rhombohedral Cr4 Mg1 S8 (space group R-3m, #166) / r2SCAN meta-GGA / elastic constant (C11) 110 GPa / elastic constant (C12) 37.4 GPa / elastic constant (C13) 39.0 GPa / elastic constant (C33) 94.4 GPa / elastic constant (C44) 35.2 GPa / elastic constant (C14) -5.9 GPa
tetragonal In5 La1 Ru1 (space group P4/mmm, #123) / r2SCAN meta-GGA / elastic constant (C11) 135 GPa / elastic constant (C12) 38.0 GPa / elastic constant (C13) 48.7 GPa / elastic constant (C33) 123 GPa / elastic constant (C44) 45.7 GPa / elastic constant (C66) 40.6 GPa
orthorhombic Ga5 Mg1 (space group Cmmm, #65) / r2SCAN meta-GGA (remark: elastically unstable) / elastic constant (C11) 59.4 GPa / elastic constant (C12) 53.7 GPa / elastic constant (C13) 56.2 GPa / elastic constant (C22) 74.4 GPa / elastic constant (C23) 49.5 GPa / elastic constant (C33) 69.4 GPa
orthorhombic Ag1 Bi1 Ca2 S4 (space group Fmm2, #42) / r2SCAN meta-GGA / elastic constant (C11) 101 GPa / elastic constant (C12) 27.0 GPa / elastic constant (C13) 38.8 GPa / elastic constant (C22) 105 GPa / elastic constant (C23) 25.1 GPa / elastic constant (C33) 91.4 GPa
orthorhombic ordered Hf0.5Ti0.5Ge2 (space group Amm2, #38) / r2SCAN meta-GGA / elastic constant (C11) 244 GPa / elastic constant (C12) 82.3 GPa / elastic constant (C13) 70.8 GPa / elastic constant (C22) 215 GPa / elastic constant (C23) 67.4 GPa / elastic constant (C33) 172 GPa
triclinic H7 Na1 O16 S4 (space group P1, #1) / r²SCAN+rVV10 / elastic constant (C44) 17.6 GPa / elastic constant (C55) 12.1 GPa / elastic constant (C66) 17.9 GPa / elastic constant (C14) -7.9 GPa / elastic constant (C15) -0.8 GPa / elastic constant (C16) -3.3 GPa
monoclinic O6 Ti2 W1 (space group C2/m, #12) / r²SCAN+U / elastic constant (C46) 29.5 GPa
monoclinic Fe1 Mo2 S4 (space group C2/c, #15) / r2SCAN meta-GGA / elastic constant (C44) 44.6 GPa / elastic constant (C55) 64.2 GPa / elastic constant (C66) 72.5 GPa / elastic constant (C15) -1.6 GPa / elastic constant (C25) 16.1 GPa / elastic constant (C35) 5.7 GPa
orthorhombic Ca1 Ni1 O9 P2 V1 (space group Pnma, #62) / r²SCAN+U / elastic constant (C44) 39.8 GPa / elastic constant (C55) 35.0 GPa / elastic constant (C66) 64.6 GPa
monoclinic Mo1 Ta2 Te6 (space group C2/m, #12) / r²SCAN+rVV10 / elastic constant (C44) 27.3 GPa / elastic constant (C55) 26.1 GPa / elastic constant (C66) 21.8 GPa / elastic constant (C15) 13.9 GPa / elastic constant (C25) 2.1 GPa / elastic constant (C35) 22.9 GPa
monoclinic In1 Pt5 (space group C2/m, #12) / r2SCAN meta-GGA / elastic constant (C46) -13.8 GPa
monoclinic Au1 F6 Pd1 (space group P21/c, #14) / r2SCAN meta-GGA / elastic constant (C11) 55.5 GPa / elastic constant (C12) 34.1 GPa / elastic constant (C13) 9.4 GPa / elastic constant (C22) 58.4 GPa / elastic constant (C23) 9.3 GPa / elastic constant (C33) 60.5 GPa
orthorhombic Mn4 Ta3 W1 (space group Pmmm, #47) / r2SCAN meta-GGA / elastic constant (C44) 179 GPa / elastic constant (C55) 109 GPa / elastic constant (C66) 107 GPa
Y8C3OS4 (space group R-3m) / r2SCAN meta-GGA / elastic constant (C11) 215 GPa / elastic constant (C12) 60.9 GPa / elastic constant (C13) 64.4 GPa / elastic constant (C33) 209 GPa / elastic constant (C44) 90.0 GPa / elastic constant (C14) -14.5 GPa
rhombohedral Ba1 Ca1 Pd1 Zn1 (space group R3m, #160) / r²SCAN+rVV10 / elastic constant (C11) 54.5 GPa / elastic constant (C12) 31.7 GPa / elastic constant (C13) 13.2 GPa / elastic constant (C33) 29.0 GPa / elastic constant (C44) 6.3 GPa / elastic constant (C14) 2.8 GPa
orthorhombic S2 Sb1 Y4 (space group Cmcm, #63) / r2SCAN meta-GGA / elastic constant (C11) 142 GPa / elastic constant (C12) 58.9 GPa / elastic constant (C13) 50.6 GPa / elastic constant (C22) 113 GPa / elastic constant (C23) 65.0 GPa / elastic constant (C33) 129 GPa
monoclinic Au4 In1 Sc1 (space group C2/m, #12) / r2SCAN meta-GGA / elastic constant (C46) -2.2 GPa
C6H12N5NaO5 (space group P-1) / r²SCAN+rVV10 / elastic constant (C45) 2.3 GPa / elastic constant (C46) -0.6 GPa / elastic constant (C56) -4.2 GPa
monoclinic ordered Hf0.5Ti0.5IrSb (space group Pm, #6) / r2SCAN meta-GGA / elastic constant (C46) -0.2 GPa
Co3Ni13 (space group Amm2) / r2SCAN meta-GGA / elastic constant (C11) 358 GPa / elastic constant (C12) 131 GPa / elastic constant (C13) 166 GPa / elastic constant (C22) 389 GPa / elastic constant (C23) 139 GPa / elastic constant (C33) 362 GPa
Ca3Au7Ge4 (space group Imm2) / r2SCAN meta-GGA / elastic constant (C44) 34.1 GPa / elastic constant (C55) 31.4 GPa / elastic constant (C66) 19.9 GPa
RbTaSiS5 (space group P-1) / r²SCAN+rVV10 / elastic constant (C11) 93.7 GPa / elastic constant (C12) 5.3 GPa / elastic constant (C13) 15.8 GPa / elastic constant (C22) 32.3 GPa / elastic constant (C23) 21.1 GPa / elastic constant (C33) 60.7 GPa
triclinic Ag1 Co1 O4 P1 (space group P-1, #2) / r²SCAN+U / elastic constant (C24) 15.7 GPa / elastic constant (C25) -5.3 GPa / elastic constant (C26) 3.9 GPa / elastic constant (C34) 17.1 GPa / elastic constant (C35) -5.0 GPa / elastic constant (C36) -0.7 GPa
Sr2Zn3Ga4Al (space group P-4m2) / r2SCAN meta-GGA / elastic constant (C11) 116 GPa / elastic constant (C12) 10.1 GPa / elastic constant (C13) 46.6 GPa / elastic constant (C33) 105 GPa / elastic constant (C44) 46.6 GPa / elastic constant (C66) 36.8 GPa